Computed values

1. HfO$_{2}$ with an amorphous structure, reaction Hf-O + HF → Hf-F + H-O of one molecule with one Hf-O bond, at one 2.01 Å bond picked as typical, with the attacked Hf bonded to 5 O, and the leaving O to 3 Hf at angles of 104° and 137° to the bond: PBE0-D3(BJ) on r2SCAN+rVV10 geometries (remark: a learned potential made the glass; the molecule splits at another bond first; the attacked bond doesn't fully break) calculated E$_{g}$ (supercell, Γ, product state) 6.29 eV
2. gas-phase negative ion formation via e⁻ + ReO$_{2}$(OH) → ReO(OH) + O⁻: CCSD(T)//ωB97X-D3(BJ) (remark: not checked against measurements; some of this molecule's thresholds have a large triples correction) thermodynamic energy threshold E$_{thr}$ at 0 K 5.60 eV
3. Mo [Im$\bar{3}$m], Sc on Mo's site at the top of the slip by 1/2[1-11] on (110): DFT (r2SCAN) (remark: not checked against measurements) segregation energy at the site closest to the fault plane (negative = bound) -0.255 eV, change in fault energy per 1% of sites, estimated for a dilute random solid solution -4.9 mJ/m²
4. oxygen vacancy in amorphous In–Ga–O (In:Ga = 1:1), 180-atom sample no. 1: DFT (r2SCAN) (remark: a learned potential made the glass; not checked against measurements; the RPA puts such levels lower in energy; corrected for the glass's own relaxation) E$_{CBM}$ − ε(+2/0), each charge state in its own ground-state site -0.52 eV
5. hydroxylated α-cristobalite SiO$_{2}$(101) (single silanols, 4.9 OH/nm²), band of the symmetric Si-O stretch of O bonded to two Si (mixed with the motion of the slab's own bonds; skeletal bend at Si bonded to C and three O; one mode per cell) at the reacting site after the step O-H* + SiPh(OMe)3 → O-SiPh(OMe)2* + MeOH, 1.6 nm² cell: r2SCAN+rVV10 (remark: the product may have lower forms; less sure, as it couples to atoms that were held) band composition (share of the assigned motion) 23 %
6. amorphous InGaZnO4 of low density (5.53 g/cm³), Ga atom (neighbours O at 1.82, 1.85 and 1.87 Å; H at 1.60 Å; nearest metal Zn at 2.88 Å; 1.6 Å from the defect) at an O vacancy holding two H (charge +2; as one H on metal and a hydroxyl; the missing O was bonded to 1 In and 2 Ga; nearest metals Ga at 1.7 Å, In at 2.2 Å, Ga at 2.5 Å, Zn at 3.0 Å and Ga at 3.5 Å): HSE06 ΔSCF on r2SCAN geometries (remark: not checked against measurements; a learned potential made the glass; without the cell's charged background, about 0.2 eV higher per unit of positive charge) Ga 2p core-level binding energy shift relative to the Ga average in the defect-free film 0.09 eV
7. oxygen vacancy (V_O) close to the interface between amorphous SiO$_{2}$ and amorphous InGaZnO$_{4}$ (model 2), 0.5 Å into the amorphous InGaZnO4 from interface 1: hybrid DFT (HSE06) (remark: one site in one model; a metastable level; the glass itself may hold the carrier; includes a wider rearrangement of the stack; this method missed its lab check) (+1/0) charge transition level above the VBM of amorphous InGaZnO$_{4}$ 2.51 eV
8. bare TiN (100) substrate, surface Ti atom (bonded to 5 N, and to N of the adsorbate; 0.1 Å below the adsorbate-free surface's top heavy atom) beside intact adsorbed SiMe3(NMe2), coverage 0.86 per nm²: RPBE ΔSCF on r2SCAN+rVV10 geometries (remark: its lab check passed, but had no case like this; its calibration, in a metal, may not carry over) binding energy E$_{b}$ of the titanium 2p3/2 level with respect to the Fermi energy after calibration to one experimental line 454.89 eV
9. bare tungsten(110), reaction Mo(MeCp)(CO)2(NO) → Mo(MeCp)(CO)(NO)* + CO* (Mo(MeCp)(CO)2(NO) = dicarbonyl(methylcyclopentadienyl)(nitrosyl)molybdenum) at a full inhibitor layer of acetic acid (bound by AcOH → C2H3O2* + ½ H2; 7.4 per nm²), less one molecule per cell,, 1.48 nm² cell, gas at 10 Pa: transition-state theory on optB88-vdW//r2SCAN+rVV10 (remark: not checked against measurements; from a constrained structure, not a true saddle; other bonds change too; the inhibitors move aside, over an unknown barrier; the top may be a constrained point on the way into the layer; with estimated vibrations) log₁₀ of the net reaction rate per surface site (s⁻¹) at 150 °C, side reactions ignored -31.4, log₁₀ of the net reaction rate per surface site (s⁻¹) at 250 °C, side reactions ignored -26.4, log₁₀ of the net reaction rate per surface site (s⁻¹) at 350 °C, side reactions ignored -22.9
10. AlN [P6$_{3}$mc], ordered alloy with B on 1 of 6 Al sites, wurtzite structure, neutral Al5BN6 cell of symmetry P31m, in tension along [0001], other stresses relaxed: DFT (r2SCAN) (remark: past the peak, where the crystal may have given way) strain perpendicular to both the pulling direction and [2$\bar{1}$$\bar{1}$0] at 9.1% axial extension -1.3 %
11. the aqueous oxidation of the Si-Si bond of Si(SiH3)2(OH)-SiH3 (a cluster model of silicon) by H2O2 with H3O⁺, 3 further explicit waters, etchant at 1 mol/L, its parts already together, one-step oxidation: ωB97M-V/SMD//B3LYP-D4 (remark: this method missed its lab check) gas-phase electronic component of the free-energy barrier at 25 °C -1.3 kJ mol⁻¹, contribution of implicit solvation to the free energy of activation at 25 °C 70.5 kJ mol⁻¹, ZPE contribution to ΔG‡ at 25 °C -3.0 kJ mol⁻¹, ΔH$_{therm}$ contribution to ΔG‡(25 °C) 1.2 kJ mol⁻¹, entropy term (-TΔS) of the free energy barrier at 25 °C 51.1 kJ mol⁻¹
12. O vacancy in amorphous In–Ga–Zn–O with a cation ratio In:Ga:Zn of 2:1:2, Fermi level at the conduction band minimum, against ½O2: HISS (remark: a learned potential made the glass; not checked against measurements) sample-to-sample standard deviation of the lowest-energy-site formation energy, charge state +2 0.08 eV, sample-to-sample standard deviation of the lowest-energy-site formation energy, charge state 0 0.25 eV
13. Ru [P6$_{3}$/mmc], randomly placed interstitial O atoms, 6.2 per 100 lattice sites, atoms at rest, averaged over directions: r2SCAN + Kubo-Greenwood on PBEsol geometries (remark: not checked against measurements) ρ$_{0}$ 40.9 μΩ·cm, ρ$_{res}$/c (c = defect concentration) 6.5 μΩ cm per % of sites
14. a-Si$_{3}$N$_{4}$ with 4.3 NH$_{2}$/nm² and 4.3 NH/nm², reaction AsH3 → AsH2* + H* (with the H going to the surface's N, opening one of the surface's Si-N bonds), 1.16 nm² cell, gas at 10 Pa: transition-state theory on ωB97M-V//r2SCAN+rVV10 (remark: r2SCAN+rVV10 missed its lab check on sticking probabilities; its edge-sharing tetrahedra may be unusually reactive; one patch of a glass that a learned potential made; the slab has a lower form) Arrhenius E$_{a}$ of the reaction from the adsorbed state at 250 °C 1.18 eV, log k (base 10, k in s⁻¹) for the surface reaction from the adsorbed state at 250 °C 0.9, base-10 logarithm of the reverse rate coefficient in s⁻¹ at 250 °C 5.6, base-10 logarithm of the per-site forward rate in s⁻¹ at 250 °C, assuming no reverse reaction -6.7
15. ordered Sc$_{0.125}$Al$_{0.875}$N [Cm], O interstitial defect, an ordered alloy, in the growth that favours it most, with chemical potentials relative to the elements of -4.22 eV for O: r2SCAN with HSE06 band edges (remark: a lower state may be missing; the host itself is unstable; the chemical potentials are unsure; not checked against measurements) charge-state +2 formation energy (E$_{F}$ at the VB maximum) 3.29 eV, charge-state +1 formation energy (E$_{F}$ at the VB maximum) 3.42 eV, charge-state 0 formation energy (E$_{F}$ at the VB maximum) 4.61 eV, charge-state -1 formation energy (E$_{F}$ at the VB maximum) 8.12 eV, charge-state -2 formation energy (E$_{F}$ at the VB maximum) 11.05 eV, defect formation energy at mid-gap 4.61 eV
16. In-Ga-Zn oxide (amorphous, 2:1:3 metal atomic ratio), Ga atom (neighbours O at 1.86, 1.89, 1.89 and 1.93 Å; H at 1.82 Å; nearest metal Zn at 2.87 Å; 1.82 Å from the defect) at an O vacancy holding two H (charge +2; as one H on metal and a hydroxyl; the missing O was bonded to 1 In and 3 Zn; nearest metals Zn at 1.7 Å, Zn at 2.2 Å, Zn at 2.2 Å, In at 2.5 Å and Zn at 3.0 Å): r2SCAN ΔSCF (remark: not checked against measurements; a learned potential made the glass; without the cell's charged background, about 0.2 eV higher per unit of positive charge) Ga 2p core-level binding energy shift relative to the Ga average in the defect-free film -0.05 eV